Calculated properties

amorphous HfO2 with 6.7 OH per nm², reaction O-[C3H9Si]* + HfCp2Cl2 → O-Hf(C5H5)2Cl* + [C3H9Si]Cl (HfCp2Cl2 = dichlorobis(cyclopentadienyl)hafnium) at a full inhibitor layer of (dimethylamino)trimethylsilane (bound by SiMe3(NMe2) + H* → SiC3H9* + C2H7N; 2.5 per nm²), less one molecule per cell,, 1.19 nm² cell, gas at 10 Pa / transition-state theory on HSE06-D3(BJ)//r²SCAN+rVV10 (remark: not checked against measurements; one patch of a glass that a learned potential made; with estimated vibrations) / log10 of the site-normalized net reaction rate in s⁻¹ at 150 °C, with competing channels neglected -22.1 / log10 of the site-normalized net reaction rate in s⁻¹ at 250 °C, with competing channels neglected -17.1 / log10 of the site-normalized net reaction rate in s⁻¹ at 350 °C, with competing channels neglected -14.4
bare TiN(100) surface, reaction [Cl]* + Ru(EtCp)2 → EtCp* + [Cl]Ru(EtCp) (Ru(EtCp)2 = bis(ethylcyclopentadienyl)ruthenium) at a full inhibitor layer of chlorotrimethylsilane (bound by SiMe3Cl → SiC3H9* + Cl*; 2.2 per nm²), less one molecule per cell,, supercell area 1.78 nm², p_gas = 10 Pa / transition-state theory on r²SCAN+rVV10 (remark: not checked against measurements; no saddle was found; the products lie above the transition state; with estimated vibrations) / log10 of the site-normalized net reaction rate in s⁻¹ at 150 °C, with competing channels neglected -25.5 / log10 of the site-normalized net reaction rate in s⁻¹ at 250 °C, with competing channels neglected -17.6 / log10 of the site-normalized net reaction rate in s⁻¹ at 350 °C, with competing channels neglected -14.0
SiOCH model surface of methylated a-SiO2 (2.8 Si-CH3/nm², 1.4 OH/nm²), reaction O-H* + Si2H6 → O-SiH2(SiH3)* + H2, supercell area 1.45 nm², p_gas = 10 Pa / transition-state theory on ωB97M-V//r²SCAN+rVV10 (remark: r2SCAN+rVV10 missed its lab check on sticking probabilities; one patch of a glass that a learned potential made; the slab may have a lower form) / log10 of the site-normalized net reaction rate in s⁻¹ at 150 °C, with competing channels neglected -14.4 / log10 of the site-normalized net reaction rate in s⁻¹ at 250 °C, with competing channels neglected -11.6 / log10 of the site-normalized net reaction rate in s⁻¹ at 350 °C, with competing channels neglected -9.7 / log10 of the site-normalized net reaction rate in s⁻¹ at 450 °C, with competing channels neglected -8.2
a-Al2O3 with a surface OH coverage of 7.2 per nm², reaction C5H15N2OSi* + H* → C5H16N2OSi at a full inhibitor layer of tris(dimethylamino)(methyl)silane (bound by SiMe(NMe2)3 + H* → SiC5H15N2* + C2H7N; 1.8 per nm²), surface cell area 1.11 nm² / transition-state theory on rev-vdW-DF2//r²SCAN+rVV10 (remark: r2SCAN+rVV10 missed its lab check on layers' densities and losses; one patch of a glass that a learned potential made; the slab has a lower form) / log10 of the site-normalized net reaction rate in s⁻¹ at 150 °C, with competing channels neglected 1.4 / log10 of the site-normalized net reaction rate in s⁻¹ at 250 °C, with competing channels neglected 5.0 / log10 of the site-normalized net reaction rate in s⁻¹ at 350 °C, with competing channels neglected 7.4 / log10 of the site-normalized net reaction rate in s⁻¹ at 450 °C, with competing channels neglected 9.1
β-Si3N4(0001) with 6.0 OH/nm² and 6.0 NH/nm², reaction N-H* + RuO4 → N-RuO3(OH)*, supercell area 1.50 nm², p_gas = 10 Pa / transition-state theory on HSE06-D3(BJ)//r²SCAN+rVV10 (remark: r2SCAN+rVV10 missed its lab check on sticking probabilities; a lower path may exist; its electronic state is in doubt; the product can fall back, so it assumes a further step that takes 1 s; the slab has a lower form; with estimated vibrations) / log10 of the site-normalized net reaction rate in s⁻¹ at 150 °C, with competing channels neglected -31.6 / log10 of the site-normalized net reaction rate in s⁻¹ at 250 °C, with competing channels neglected -27.9 / log10 of the site-normalized net reaction rate in s⁻¹ at 350 °C, with competing channels neglected -25.4 / log10 of the site-normalized net reaction rate in s⁻¹ at 450 °C, with competing channels neglected -23.5
clean Cu(111) surface, reaction Hf(NEtMe)4 → Hf(NEtMe)3* + NEtMe* (Hf(NEtMe)4 = tetrakis(ethylmethylamido)hafnium) at a full inhibitor layer of butylphosphonic acid (bound by BuPO3H2 → PC4H10O3* + ½ H2; 5.4 per nm²), less one molecule per cell,, supercell area 1.48 nm², p_gas = 10 Pa / transition-state theory on rev-vdW-DF2//r²SCAN+rVV10 (remark: not checked against measurements; a surface atom is drawn up, over an unknown barrier; from a constrained structure, not a true saddle; the final products' energy is unknown; the inhibitors move aside, over an unknown barrier; the reference layer relaxed to a lower form; with estimated vibrations) / log10 of the site-normalized net reaction rate in s⁻¹ at 150 °C, with competing channels neglected -43.4 / log10 of the site-normalized net reaction rate in s⁻¹ at 250 °C, with competing channels neglected -36.2 / log10 of the site-normalized net reaction rate in s⁻¹ at 350 °C, with competing channels neglected -31.3
clean W(110) surface, reaction MoCl5 → MoCl4* + Cl* at a full inhibitor layer of 1-hexyne (bound by BuCCH → C6H9* + ½ H2; 5.4 per nm²), supercell area 1.48 nm², p_gas = 10 Pa / transition-state theory on r²SCAN+rVV10 (remark: not checked against measurements; an unconfirmed saddle; the adsorbed precursor is ionized, so this holds only at about one per cell; the product can fall back, so it assumes a further step that takes 1 s; the top may be a constrained point on the way into the layer; with estimated vibrations) / log10 of the site-normalized net reaction rate in s⁻¹ at 250 °C, with competing channels neglected -13.2 / log10 of the site-normalized net reaction rate in s⁻¹ at 400 °C, with competing channels neglected -13.4 / log10 of the site-normalized net reaction rate in s⁻¹ at 550 °C, with competing channels neglected -13.5
clean Ru(0001) surface, reaction Hf(NEtMe)4 → C12H31HfN4* + H* (by C-H scission; Hf(NEtMe)4 = tetrakis(ethylmethylamido)hafnium) at a full inhibitor layer of acetylacetone (enol) (bound by Hacac → C5H7O2* + ½ H2; 2.5 per nm²), supercell area 1.57 nm², p_gas = 10 Pa / transition-state theory on rev-vdW-DF2//r²SCAN+rVV10 (remark: not checked against measurements; a product has no bond to the surface, and might desorb; an unconfirmed saddle; assumes that the H is carried off; the inhibitors move aside, over an unknown barrier; with estimated vibrations) / log10 of the site-normalized net reaction rate in s⁻¹ at 150 °C, with competing channels neglected -14.8 / log10 of the site-normalized net reaction rate in s⁻¹ at 250 °C, with competing channels neglected -13.3 / log10 of the site-normalized net reaction rate in s⁻¹ at 350 °C, with competing channels neglected -12.2
Cu2O(100) with a bridging OH density of 5.6 nm⁻², as a model of the native oxide on Cu, reaction O-H* + CoCp2 → O-Co(C5H5)* + CpH (CoCp2 = bis(cyclopentadienyl)cobalt), supercell area 1.43 nm², p_gas = 10 Pa / transition-state theory on optB88-vdW//r²SCAN+rVV10 (remark: r2SCAN+rVV10 missed its lab check on sticking probabilities; a spin crossing wasn't calculated; its electronic state is in doubt) / log10 of the site-normalized net reaction rate in s⁻¹ at 150 °C, with competing channels neglected -6.3 / log10 of the site-normalized net reaction rate in s⁻¹ at 250 °C, with competing channels neglected -5.4 / log10 of the site-normalized net reaction rate in s⁻¹ at 350 °C, with competing channels neglected -4.7 / log10 of the site-normalized net reaction rate in s⁻¹ at 450 °C, with competing channels neglected -4.2
clean Pt(111) surface, reaction HfCpCl3 → HfCl3* + C5H5* (HfCpCl3 = trichloro(cyclopentadienyl)hafnium), supercell area 1.07 nm², p_gas = 10 Pa / transition-state theory on rev-vdW-DF2//r²SCAN+rVV10 (remark: this method missed its lab check on sticking probabilities; a lower path may exist; its electronic state is in doubt; the saddle covers only part of the step; with estimated vibrations) / log10 of the site-normalized net reaction rate in s⁻¹ at 150 °C, with competing channels neglected 4.1 / log10 of the site-normalized net reaction rate in s⁻¹ at 250 °C, with competing channels neglected 4.0 / log10 of the site-normalized net reaction rate in s⁻¹ at 350 °C, with competing channels neglected 3.7 / log10 of the site-normalized net reaction rate in s⁻¹ at 450 °C, with competing channels neglected 3.1
clean Mo(110) surface, reaction MoCl5 → MoCl4* + Cl* at a full inhibitor layer of trimethoxy(phenyl)silane (bound by SiPh(OMe)3 → SiC9H13O3* + ½ H2; 1.3 per nm²), supercell area 1.54 nm², p_gas = 10 Pa / transition-state theory on r²SCAN+rVV10 (remark: not checked against measurements; an upper limit; other bonds change too; with estimated vibrations) / log10 of the site-normalized net reaction rate in s⁻¹ at 250 °C, with competing channels neglected 4.1 / log10 of the site-normalized net reaction rate in s⁻¹ at 400 °C, with competing channels neglected 4.1 / log10 of the site-normalized net reaction rate in s⁻¹ at 550 °C, with competing channels neglected 4.0
a-TiO2 with a surface OH coverage of 4.1 per nm², reaction RuCpEt(CO)2 → Ru(C5H5)Et(CO)* + CO (RuCpEt(CO)2 = dicarbonyl(cyclopentadienyl)(ethyl)ruthenium), supercell area 1.46 nm², p_gas = 10 Pa / transition-state theory on rev-vdW-DF2//r²SCAN+rVV10 (remark: this method missed its lab check on sticking probabilities; one patch of a glass that a learned potential made; with estimated vibrations) / log10 of the site-normalized net reaction rate in s⁻¹ at 150 °C, with competing channels neglected -16.7 / log10 of the site-normalized net reaction rate in s⁻¹ at 250 °C, with competing channels neglected -13.8 / log10 of the site-normalized net reaction rate in s⁻¹ at 350 °C, with competing channels neglected -11.8 / log10 of the site-normalized net reaction rate in s⁻¹ at 450 °C, with competing channels neglected -10.3